Within PET-OMat-S (machine-learned potential), the (100) surface of CaPtCuGa2 (space group P4/nmm) (8.5 Å film) is found to have a surface energy of 0.88 J/m2.

Within PET-OMat-S (machine-learned potential), a (11-20)-oriented rhombohedral HfZrAsP surface (space group R3m) (3.7 Å slab) is found to have a surface energy of 1.39 J/m2.

a (11-20)-oriented rhombohedral Ag5Cu3 surface (space group R3m) (4.2 Å slab) was studied in r²SCAN, where its surface energy equals 1.19 J/m2.

Within HSE06, a (10-10)-oriented trigonal RuCoCu surface (space group P-3m1) (4.5 Å slab) (remark: doubtful: it includes the strain energy of another functional's geometry) is found to have a surface energy of 2.20 J/m2.

Within PBEsol, a (11-20)-oriented hexagonal LiAuC2 surface (space group P-6m2) (13.1 Å slab) is found to have a surface energy of 0.29 J/m2.

Within PBEsol, a (100)-oriented orthorhombic K2TiF5 surface (space group Immm) (4.0 Å slab) is found to have a surface energy of 0.41 J/m2.

Within PBEsol, the (10-10) surface of MgLaPd (space group P-62m) (19.8 Å film) is found to have a surface energy of 1.09 J/m2.

Within LDA, a (110)-oriented CsCl-type cesium hydride surface (space group Pm-3m) (13.1 Å slab) (remark: doubtful: it includes the strain energy of another functional's geometry) is found to have a surface energy of 0.25 J/m2.